crystal	space group	system	functional	remark	result
CdCl6InRb	No. 149	-	r2SCAN meta-GGA	doubtful	hole conductivity effective mass (directional harmonic mean) 7.532 m0
B2Ir2RhSc	No. 65	-	HSE06 hybrid DFT	-	calculated bandgap 0.00 eV
BaSe4Sn2Sr	No. 10	-	WC	-	me* 0.21 m0
LaO4Y	No. 8	with the lattice vectors of LuYO4	r2SCAN0	-	calculated bandgap 6.71 eV
Ag8Al	No. 139	-	HSE06 hybrid DFT	-	mean atomic volume 17.4 Å³ per atom
HfNiP	P-6m2	+2.4% biaxial strain in the (0001) plane	PET-OMAD-S (machine-learned potential)	-	mean atomic volume 14.5 Å³ per atom
CuGaHg2Se4	No. 121	-	DFT (PBEsol)	-	lowest zone-center optical phonon frequency (negative if imaginary) 34.17 cm⁻¹; lattice thermal conductivity (κxx + κyy + κzz)/3 at room temperature 1.631 W/m·K; phonon thermal conductivity κph in the plane normal to c at room temperature 1.874 W/m·K; average lattice thermal conductivity of the isotopically pure crystal at room temperature 1.640 W/m·K
W2CuNi	Pmm2	-	DFT (PBEsol)	doubtful: differences from other cells or methods may come from unequal k-meshes, smearings or other settings; without LO-TO splitting	ω_max(Γ) 247 cm⁻¹
Ta5V	No. 123	-	DFT (PBEsol)	without LO-TO splitting	ω_max(Γ) 208 cm⁻¹
C4SiTaV2	No. 156	-	DFT (PBEsol)	-	mean atomic volume 11.6 Å³ per atom
Al2O3S3Si2	No. 1	-	DFT (PBEsol)	-	isotropic aggregate VS 4.316 km s⁻¹; θD from the mean sound velocity 588.9 K
Hg2In2Sr	No. 139	-	MS-PBEl	-	formation energy from the elements -0.46 eV/atom
Al9TiY2	No. 164	-	HSE06 hybrid DFT	doubtful: it includes the strain energy of another functional's geometry	formation energy from the elements -0.44 eV/atom
RuV5	No. 65	-	HISS+SOC	-	DOS near EF (about ±0.2 eV) 0.586 states/eV per atom
AsNa2S4Sc	No. 10	-	r2SCAN meta-GGA	-	density 3.035 g/cm^3; average nearest-neighbor distance 2.658 Å; cell parameter a 6.541 Å; b-axis length 3.751 Å; c 6.904 Å; β (conventional cell) 108.2 deg
Hf2S2Se4Sn	No. 156	-	MS1	doubtful: it includes the strain energy of another functional's geometry	formation energy from the elements -1.06 eV/atom
AsCa4Cu4Sb3	No. 107	-	r2SCAN meta-GGA	-	density 5.352 g/cm^3; average nearest-neighbor distance 2.760 Å; cell parameter a 6.208 Å; c 13.76 Å; average distance from As to its 4 nearest neighbors 2.533 Å; average distance from Sb to its 4 nearest neighbors 2.754 Å
AlTaY	No. 129	-	HSE06 hybrid DFT	-	lowest zone-center optical phonon frequency (negative if imaginary) 110.4 cm⁻¹
InLa2OZr	No. 123	-	r2SCAN meta-GGA	-	density 6.956 g/cm^3; average nearest-neighbor distance 2.601 Å; cell parameter a 5.219 Å; c 4.382 Å; average nearest-neighbor distance at the 2-coordinate La site 2.609 Å
Al2InS3	No. 12	-	TASK	-	calculated bandgap 2.46 eV
AuCuMnPt	No. 47	-	DFT (PBEsol)	-	bulk modulus B0 184 GPa
NiTi2	No. 139	-	HISS	-	DOS near EF (about ±0.2 eV) 0.500 states/eV per atom; ⟨vF⟩ 5.284 10⁵ m/s
BaNi2P2	No. 139	under 1.5 GPa	HSE06 hybrid DFT	doubtful: it relaxed to a cell whose proportions differ from the given one's by over 8%	lowest zone-center optical phonon frequency (negative if imaginary) -82.84 cm⁻¹
D022 Pd3Ta	-	biaxially strained by +3% in the (001) plane	HSE06 hybrid DFT	-	calculated bandgap 0.00 eV